Stillinger-Weber (force field) predicts that Hg4CdSeTe4 (R3m) (+2.4% shear strain between [11-20] and [0001]) has an energy relative to the unstrained structure of 0.846 meV atom⁻¹ and a stress in shear of 0.349 GPa.
SevenNet-0 (machine-learned potential) gives SnAu2MgSr (I-4m2) an elastic tensor component C44 of 13.28 GPa, a ν (Hill average) of 0.397, a polycrystalline longitudinal sound velocity of 2.983 km s⁻¹, a shear sound speed (polycrystalline) of 1.234 km s⁻¹ and a Debye characteristic temperature from elastic data of 142.4 K.
HSE06 hybrid DFT predicts that AlCuNiZr (P-3m1) has an electronic density of states near the Fermi level (within about 0.2 eV) of 0.406 states/eV per atom, a Hill shear modulus of 70.48 GPa, a Hill Young's modulus E_H of 181.4 GPa, an elastic tensor component C11 of 252.2 GPa, an elastic tensor component C12 of 93.28 GPa and an elastic tensor component C13 of 88.24 GPa.
r2SCAN meta-GGA gives AlPtW6 (Pm-3) (on the lattice of Nb6PtAl) an electron-phonon coupling parameter of 0.380 and an electronic mean free path at T = 300 K of 4.164 nm.
evGW0@r2SCAN predicts that Al2CaSe4 (I-4) has a calculated lowest direct bandgap of 4.760 eV.
AM05 predicts that RhRuSrP2 (I-4m2) has a volume per atom of 18.0 Å^3/atom.
PET-OMat-S (machine-learned potential) gives In2Al2PSb3 (R3m) a Hill shear modulus of 22.20 GPa, a Hill Young's modulus E_H of 57.25 GPa, an elastic tensor component C11 of 75.55 GPa, an elastic tensor component C12 of 30.21 GPa, an elastic tensor component C13 of 26.62 GPa and an elastic tensor component C33 of 91.33 GPa.
vdW-DF3-opt1 gives Ga3AgP2Se2 (P-4m2) a calculated electronic band gap of 0.37 eV.
rVV10 predicts that Sn2HfS3Se3 (P3m1) has a hole eff. mass (directional harmonic avg.) of 0.335 mₑ, a Hill shear modulus of 20.39 GPa, a Hill Young's modulus E_H of 51.42 GPa, an elastic tensor component C11 of 110.6 GPa and an elastic tensor component C12 of 28.97 GPa.
r2SCAN meta-GGA gives Pt4Se3S (I-42m) a volume per atom of 20.9 Å^3/atom.
PET-OMAD-S (machine-learned potential) gives AlWS4 (Cmmm) a volume per atom of 18.6 Å^3/atom.
r2SCAN meta-GGA predicts that Mg2PbSiBi4 (I-4) has a formation energy per atom of 0.05 eV per atom.
HISS predicts that NiRu2W (I4/mmm) has a calculated electronic band gap of 0.00 eV.
N12 gives CuPtNb2 (I4/mmm) an electronic density of states near the Fermi level (within about 0.2 eV) of 0.706 states/eV per atom and a mean Fermi speed of 5.422 10⁵ m/s.
WC gives SrBaH3Br (C2/m) a formation energy per atom of -1.05 eV per atom.
DFT-LDA predicts that Pd4W (I4/m) (on the lattice of WNi4) has an electronic density of states near the Fermi level (within about 0.2 eV) of 0.529 states/eV per atom.
r2SCAN meta-GGA gives PdLa2Si3 (Pmm2) (+1% biaxial strain in the (001) plane) a lowest q = 0 optical phonon frequency ν_opt (minus sign if imaginary) of 84.42 cm^-1.
r2SCAN meta-GGA gives Cs4RbCuO2Te (P4/mmm) (remark: without LO-TO splitting) a top zone-centre optical mode of 609 cm^-1.
r2SCAN meta-GGA gives PtCdH6 (R-3) a formation energy per atom of 0.04 eV per atom.
SOGGA11 gives CuAuRb2Se2 (C2/m) a lowest q = 0 optical phonon frequency ν_opt (minus sign if imaginary) of 28.68 cm^-1.
HSEsol gives AlCuAu2 (P4/mmm) an electronic density of states near the Fermi level (within about 0.2 eV) of 0.204 states/eV per atom and a mean Fermi speed of 13.79 10⁵ m/s.
MS1 predicts that Ga2In2Ba (I4/mmm) (at 4 GPa) has an electronic density of states near the Fermi level (within about 0.2 eV) of 0.209 states/eV per atom.
HSE12s gives CuCa (Pm-3m) a calculated electronic band gap of 0.00 eV.
SevenNet-0 (machine-learned potential) predicts that Cu2Sc2Ba3O5Se2 (I4/mmm) has a formation energy per atom of -2.39 eV per atom.
HISS predicts that LaSeO3Cl (P21/m) has a calculated electronic band gap of 7.15 eV.
r2SCAN meta-GGA gives GaSnCu2P4 (I-4) (on the lattice of Cu2SnSiP4) a mean nearest-neighbour (NN) spacing of 2.281 Å and a Ga-site bond length averaged over the 4 nearest neighbours of 2.338 Å.
MS1 predicts that Ga5InP3Sb3 (P3m1) has a formation energy per atom of -0.15 eV per atom.
rVV10 gives HfSnS2Te2 (P3m1) an electronic density of states near the Fermi level (within about 0.2 eV) of 0.300 states/eV per atom, a Hill shear modulus of 10.41 GPa, a Hill Young's modulus E_H of 28.14 GPa, an elastic tensor component C11 of 77.22 GPa, an elastic tensor component C12 of 33.77 GPa and an elastic tensor component C13 of 13.94 GPa.
DFT (PBEsol) gives BiAgCd (P6_3mc) (remark: without LO-TO splitting) a top zone-centre optical mode of 127 cm^-1.
MS-B86bl gives Ca2Al2O5 (Ima2) a volume per atom of 11.7 Å^3/atom.
MACE-MPA-0 (machine-learned potential) predicts that ZnLaN (P4_2/mmc) has a Hill shear modulus of 34.55 GPa, a Hill Young's modulus E_H of 90.88 GPa, an elastic tensor component C11 of 153.5 GPa, an elastic tensor component C12 of 70.84 GPa, an elastic tensor component C13 of 59.78 GPa and an elastic tensor component C33 of 87.08 GPa.
LAK predicts that Sn2Ge3C (P3m1) (remark: doubtful: it includes the strain energy of another functional's geometry) has a formation energy per atom of 0.46 eV per atom.